Simulation summary

formula & case & theory & remark & result \\
\hline
bond scission of adsorbed C$_{2}$H$_{5}$ that gives C$_{2}$H$_{4}$* and H* on nickel (111) & - & harmonic transition-state theory on optB88-vdW//rev-vdW-DF2 & the same calculation in rev-vdW-DF2 missed its lab check on barriers & log10 of the forward rate constant in s⁻¹ (200 °C) 10.4; log10 of the forward rate constant in s⁻¹ (300 °C) 10.8; log10 of the forward rate constant in s⁻¹ (400 °C) 11.1; log10 of the backward rate constant in s⁻¹ (300 °C, per site at unit coverages) 7.7 \\
reaction Ru(dmbd)(CO)3* → Ru(dmbd)(CO)2* + CO* on Ru(10-11) & dmbd: 2,3-dimethylbutadiene & harmonic transition-state theory on r2SCAN+rVV10//rev-vdW-DF2 & the same calculation in rev-vdW-DF2 missed its lab check on barriers; it probably has a faster way to split & log10 of the forward rate constant in s⁻¹ (200 °C) 12.5; log10 of the forward rate constant in s⁻¹ (300 °C) 12.5; log10 of the forward rate constant in s⁻¹ (400 °C) 12.6; log10 of the backward rate constant in s⁻¹ (300 °C, per site at unit coverages) 7.0; log10 of the reaction probability per collision from the gas (300 °C) 0.0 \\
surface reaction MoO$_{2}$(CH$_{3}$)Br(ads) + H(ads) → MoO$_{2}$Br(ads) + CH$_{4}$(ads) on Mo(321) & - & harmonic transition-state theory on rev-vdW-DF2 & this method missed its lab check on barriers; only an estimate, as no saddle converged & log10 of the forward rate constant in s⁻¹ (200 °C, per site at unit coverages) -1.0; log10 of the forward rate constant in s⁻¹ (300 °C, per site at unit coverages) 1.5; log10 of the forward rate constant in s⁻¹ (400 °C, per site at unit coverages) 3.2; log10 of the backward rate constant in s⁻¹ (300 °C, per site at unit coverages) 2.4 \\
the reaction IrO(CH2CHCHCH2)* → IrO* + CH2CHCHCH2* on Ir(211) & - & harmonic transition-state theory on rev-vdW-DF2 & this method missed its lab check on barriers; the barrier may be far too high, as the path may not begin at the reactant's lowest pose & log10 of the forward rate constant in s⁻¹ (200 °C) 7.8; log10 of the forward rate constant in s⁻¹ (300 °C) 8.8; log10 of the forward rate constant in s⁻¹ (400 °C) 9.4; log10 of the backward rate constant in s⁻¹ (300 °C, per site at unit coverages) 1.1 \\
SiI$_{3}$N(CH$_{3}$)$_{2}$* → N(CH$_{3}$)$_{2}$* + SiI$_{3}$* on Si-terminated NbSi$_{2}$(10$\bar{1}$2) & - & harmonic transition-state theory on r2SCAN+rVV10//rev-vdW-DF2 & the same calculation in rev-vdW-DF2 missed its lab check on barriers; only an estimate, as no saddle converged; further bonds break past the saddle & log10 of the forward rate constant in s⁻¹ (200 °C) 9.9; log10 of the forward rate constant in s⁻¹ (300 °C) 10.4; log10 of the forward rate constant in s⁻¹ (400 °C) 10.8; log10 of the backward rate constant in s⁻¹ (300 °C, per site at unit coverages) -1.1; log10 of the reaction probability per collision from the gas (300 °C) -0.4 \\
surface reaction CHCHCCCHCH(a) → CHCHCCCH(a) + CH(a) over Si-terminated IrSi(011) (axes b < a < c) & - & harmonic transition-state theory on RPBE//rev-vdW-DF2 & - & log10 of the forward rate constant in s⁻¹ (200 °C) -7.8; log10 of the forward rate constant in s⁻¹ (300 °C) -4.1; log10 of the forward rate constant in s⁻¹ (400 °C) -1.6; log10 of the backward rate constant in s⁻¹ (300 °C, per site at unit coverages) 6.6 \\
bond scission of adsorbed CCHCHCHCO that gives CCHCHCHC* and O* on rhodium (111) & - & harmonic transition-state theory on RPBE//rev-vdW-DF2 & - & log10 of the forward rate constant in s⁻¹ (200 °C) -1.3; log10 of the forward rate constant in s⁻¹ (300 °C) 1.2; log10 of the forward rate constant in s⁻¹ (400 °C) 3.1; log10 of the backward rate constant in s⁻¹ (300 °C, per site at unit coverages) -1.9 \\
the reaction Ru(CH3)Cl3* + H* → RuCl3* + CH4* on Al-terminated RuAl(100) & - & harmonic transition-state theory on rev-vdW-DF2 & this method missed its lab check on barriers & log10 of the forward rate constant in s⁻¹ (200 °C, per site at unit coverages) 5.5; log10 of the forward rate constant in s⁻¹ (300 °C, per site at unit coverages) 6.9; log10 of the forward rate constant in s⁻¹ (400 °C, per site at unit coverages) 7.9 \\
reaction Ta(HCl)N* → TaN* + HCl* on N-terminated ε-TaN(10-11) & - & harmonic transition-state theory on RPBE//rev-vdW-DF2 & freeing the products takes more than this barrier; only an estimate, as no saddle converged; a reactant or product has no intact minimum & log10 of the forward rate constant in s⁻¹ (200 °C) 12.9; log10 of the forward rate constant in s⁻¹ (300 °C) 12.9; log10 of the forward rate constant in s⁻¹ (400 °C) 12.9 \\
breakdown of W(C$_{2}$H$_{4}$)Cl$_{4}$ already adsorbed on tungsten (110) into WCl$_{4}$* and C$_{2}$H$_{4}$* & - & harmonic transition-state theory on optB88-vdW//rev-vdW-DF2 & the same calculation in rev-vdW-DF2 missed its lab check on barriers & log10 of the forward rate constant in s⁻¹ (200 °C) 6.7; log10 of the forward rate constant in s⁻¹ (300 °C) 7.8; log10 of the forward rate constant in s⁻¹ (400 °C) 8.6; log10 of the backward rate constant in s⁻¹ (300 °C, per site at unit coverages) 3.9 \\
reaction TiBr4* + SiCl3* → TiBr3* + SiBrCl3* on Si-terminated C49-TiSi2(021) (axes a < c < b) & - & harmonic transition-state theory on optB88-vdW//rev-vdW-DF2 & the same calculation in rev-vdW-DF2 missed its lab check on barriers; the path may rise further; only an estimate, as no saddle converged; further bonds break past the saddle & log10 of the forward rate constant in s⁻¹ (200 °C, per site at unit coverages) 12.8; log10 of the forward rate constant in s⁻¹ (300 °C, per site at unit coverages) 12.7; log10 of the forward rate constant in s⁻¹ (400 °C, per site at unit coverages) 12.6 \\
surface reaction Al(C$_{2}$H$_{5}$)$_{3}$Cl_ads → Al(C$_{2}$H$_{5}$)$_{3}$_ads + Cl_ads on NiAl(110), Al/Ni termination & - & harmonic transition-state theory on r2SCAN+rVV10//rev-vdW-DF2 & the same calculation in rev-vdW-DF2 missed its lab check on barriers; only an estimate, as no saddle converged & log10 of the forward rate constant in s⁻¹ (200 °C) 9.4; log10 of the forward rate constant in s⁻¹ (300 °C) 10.1; log10 of the forward rate constant in s⁻¹ (400 °C) 10.7; log10 of the backward rate constant in s⁻¹ (300 °C, per site at unit coverages) 7.2 \\
surface reaction CH$_{3}$CNHCH$_{2}$_ads → CH$_{3}$CNCH$_{2}$_ads + H_ads on NiSi(111), Ni/Si termination & - & harmonic transition-state theory on RPBE//rev-vdW-DF2 & - & log10 of the forward rate constant in s⁻¹ (200 °C) -0.4; log10 of the forward rate constant in s⁻¹ (300 °C) 1.7; log10 of the forward rate constant in s⁻¹ (400 °C) 3.3; log10 of the backward rate constant in s⁻¹ (300 °C, per site at unit coverages) 0.0 \\
*CH$_{2}$CHCHCH → *CHCHCHCH + *H on t-MoSi$_{2}$(112) (tetragonal phase, Si-terminated) & - & harmonic transition-state theory on rev-vdW-DF2 & this method missed its lab check on barriers; the surface itself rearranges & log10 of the forward rate constant in s⁻¹ (200 °C) -1.8; log10 of the forward rate constant in s⁻¹ (300 °C) 0.8; log10 of the forward rate constant in s⁻¹ (400 °C) 2.6; log10 of the backward rate constant in s⁻¹ (300 °C, per site at unit coverages) 2.9 \\
loss of one Cl atom from adsorbed CH$_{3}$Cl to the surface, forming CH$_{3}$* and Cl*, on Al-terminated Al$_{3}$Ti(110) & - & harmonic transition-state theory on rev-vdW-DF2 & this method missed its lab check on barriers & log10 of the forward rate constant in s⁻¹ (200 °C) 5.2; log10 of the forward rate constant in s⁻¹ (300 °C) 6.5; log10 of the forward rate constant in s⁻¹ (400 °C) 7.4; log10 of the backward rate constant in s⁻¹ (300 °C, per site at unit coverages) -6.3; log10 of the reaction probability per collision from the gas (300 °C) -5.5 \\
loss of one Cl atom from adsorbed SiCl$_{2}$OH to the surface, forming SiClOH* and Cl*, on Si-terminated Mo$_{3}$Si(110) & - & harmonic transition-state theory on r2SCAN+rVV10//rev-vdW-DF2 & the same calculation in rev-vdW-DF2 missed its lab check on barriers & log10 of the forward rate constant in s⁻¹ (200 °C) 9.4; log10 of the forward rate constant in s⁻¹ (300 °C) 9.9; log10 of the forward rate constant in s⁻¹ (400 °C) 10.3; log10 of the backward rate constant in s⁻¹ (300 °C, per site at unit coverages) 11.3 \\